surface-hydroxylated (1̄11)-oriented monoclinic HfO₂ carrying 2.3 terminally bound and 2.3 bridged OH per nm², Mo(CO)6 adsorbed, surface cell area 1.31 nm² | r2SCAN+rVV10 (remark: not checked against measurements) | adsorption energy of the intact molecule, negative when bound: -0.94 eV
W (110), bare, isopropoxodimethylaluminium adsorbed on a full inhibitor layer of butanethiol (bound by BuSH → C4H9S* + ½ H2; 6.1 per nm²), less one molecule per cell,, surface cell area 1.48 nm² | rev-vdW-DF2//r2SCAN+rVV10 (remark: not checked against measurements; the reference layer relaxed to a lower form) | adsorption energy of the intact molecule, negative when bound: -0.50 eV
clean (100)-oriented TiN surface, H2 adsorbed on a full inhibitor layer of 1,2,4-triazole (bound by triazole → C2H2N3* + ½ H2; 5.6 per nm²), surface cell area 1.78 nm² | optB88-vdW//r2SCAN+rVV10 (remark: r2SCAN+rVV10 missed its lab check on layers' densities and losses) | adsorption energy of the intact molecule, negative when bound: -0.08 eV
Ru (0001), bare, tricarbonyl(trimethylenemethane)ruthenium adsorbed on a full inhibitor layer of 1-hexene (bound by BuCHCH2 → C6H11* + ½ H2; 4.4 per nm²), less one molecule per cell,, surface cell area 1.57 nm² | optB88-vdW//r2SCAN+rVV10 (remark: not checked against measurements; it binds more strongly between the inhibitors) | adsorption energy of the intact molecule, negative when bound: -1.01 eV